Calculated properties

SnSi3C2Ge2 (space group Fmm2), neutral germanium on the silicon site (GeSi) (site 2 of 2), vs. pure elements, 32 atoms/cell; PBEsol; formation energy 0.65 eV
Bi3TaO7 (space group C222_1), neutral interstitial oxygen (O_i), vs. pure elements, 44 atoms/cell; r2SCAN; formation energy 0.50 eV
CaPtGa (space group P-6m2), neutral platinum on the gallium site (PtGa), vs. pure elements, 36 atoms/cell; r2SCAN; formation energy 0.08 eV
AgCuSnTe3 (space group P2_1/m), neutral tellurium on the silver site (TeAg), vs. pure elements, 24 atoms/cell; LDA (remark: doubtful: it includes the strain energy of another functional's geometry); formation energy 0.18 eV
Cu2ZnSnSe2Te2 (space group Fmm2), neutral missing selenium atom (VSe), vs. pure elements, 32 atoms/cell; r2SCAN; formation energy 1.97 eV
Sc5Al3 (space group P4/mmm), neutral He interstitial, 32-atom cell, Sc-rich; r2SCAN; formation energy 1.83 eV
CaLaPt2Ni6B2 (space group P6/mmm), neutral calcium on the platinum site (CaPt), vs. pure elements, 36 atoms/cell; r²SCAN+rVV10; formation energy 0.95 eV
La8Si5As (space group I-4), neutral arsenic on the silicon site (AsSi) (site 1 of 2), vs. pure elements, 28 atoms/cell; HSE06 (remark: doubtful: it includes the strain energy of another functional's geometry); formation energy -1.79 eV
Ti3VC2N2 (space group P4/mmm), neutral V vacancy, 32-atom cell, from the pure elements; PET-OMAD-S (machine-learned potential); formation energy 4.79 eV
CaPdRhGe2 (space group I-4m2), neutral Ge vacancy, 25-atom cell, from the pure elements; r²SCAN+SOC (remark: doubtful: it includes the strain energy of another functional's geometry); formation energy 2.06 eV
In5GaP4Sb2 (space group C222), neutral missing indium atom (VIn) (site 3 of 3), vs. pure elements, 24 atoms/cell; r²SCAN+D3(BJ)-ATM; formation energy 3.74 eV
Ta2Nb5Pd (space group I4/mmm), neutral niobium on the palladium site (NbPd), vs. pure elements, 32 atoms/cell; r2SCAN; formation energy 0.48 eV
LiMgN (space group F-43m), neutral missing nitrogen atom (VN), vs. pure elements, 48 atoms/cell; PBEsol; formation energy 4.40 eV
In6Se3S2 (space group C2/m), neutral missing selenium atom (VSe) (6-fold site), vs. pure elements, 33 atoms/cell; PET-OMAD-S (machine-learned potential); formation energy 1.73 eV
WIr2Rh (space group Amm2), neutral missing tungsten atom (VW) (site 1 of 2), vs. pure elements, 32 atoms/cell; vdW-DF-C09 (remark: doubtful: it includes the strain energy of another functional's geometry); formation energy 3.57 eV
V3W3N4 (space group P4mm), neutral N vacancy (site 3 of 4), 40-atom cell, from the pure elements; LDA (remark: doubtful: it includes the strain energy of another functional's geometry); formation energy 1.21 eV
TaNb5As2P4 (space group P1), neutral arsenic on the niobium site (AsNb) (site 3 of 5), vs. pure elements, 48 atoms/cell; PBEsol; formation energy 4.00 eV
LiRhSe2 (space group P-3m1), neutral Ar interstitial, 36-atom cell, from the pure elements; rVV10; formation energy 4.32 eV
Si4Ge3Sn (space group Amm2), neutral missing silicon atom (VSi) (next to 2 Ge, 1 Si and 1 Sn), vs. pure elements, 32 atoms/cell; r2SCAN; formation energy 1.63 eV
CsScHgF6 (space group P312), neutral interstitial cesium (Cs_i), vs. pure elements, 27 atoms/cell; LDA (remark: doubtful: it includes the strain energy of another functional's geometry); formation energy -2.32 eV
KBiSSe (space group R3m), neutral sulfur on the selenium site (SSe), vs. pure elements, 28 atoms/cell; HSE06; formation energy 0.04 eV
Al8P5Sb3 (space group Amm2), neutral interstitial phosphorus (P_i), vs. pure elements, 32 atoms/cell; LDA (remark: doubtful: it includes the strain energy of another functional's geometry); formation energy 2.08 eV
ScAl2N3 (space group P3m1), neutral N vacancy (site 4 of 6), 48-atom cell, from the pure elements; r2SCAN; formation energy 5.39 eV
RhCo8 (space group I4/mmm), neutral rhodium on the cobalt site (RhCo) (next to 11 Co and 1 Rh), supercell of 27 atoms, under rhodium-rich conditions; r2SCAN; formation energy 0.15 eV
Sc3ZrO (space group Cm), neutral Sc vacancy (site 2 of 4), 30-atom cell, from the pure elements; PET-OMAD-S (machine-learned potential); formation energy 2.10 eV
In4GaAl3Sb8 (space group R3m), neutral missing antimony atom (VSb) (next to 1 Ga and 3 In), vs. pure elements, 32 atoms/cell; PBEsol; formation energy 2.17 eV
Pd5HgP (space group P4/mmm), neutral Pd vacancy (12-fold site), 28-atom cell, from the pure elements; r2SCAN; formation energy 0.95 eV
CaRh3O4 (space group Pm-3n), neutral calcium on the rhodium site (CaRh), vs. pure elements, 32 atoms/cell; LDA (remark: doubtful: it includes the strain energy of another functional's geometry); formation energy -3.43 eV
Pd2Ni (space group I4/mmm), neutral missing palladium atom (VPd), supercell of 27 atoms, under palladium-rich conditions; r²SCAN+rVV10 (remark: doubtful: the cells may be in different spin or electronic states, so their differences needn't come from the stated change); formation energy 1.54 eV
Ti3Ta2NbRu6 (space group P-3m1), neutral niobium on the ruthenium site (NbRu) (next to 1 Nb, 3 Ta and 4 Ti), vs. pure elements, 36 atoms/cell; PET-OMat-S (machine-learned potential); formation energy 0.02 eV
Sr2Cu4GaSn3 (space group P-4m2), neutral Sn vacancy (4-fold site), 30-atom cell, from the pure elements; HSE06 (remark: doubtful: it includes the strain energy of another functional's geometry); formation energy 1.44 eV
Sc2CoSi2 (space group P4/mbm), neutral missing scandium atom (VSc), vs. pure elements, 30 atoms/cell; r2SCAN; formation energy 3.39 eV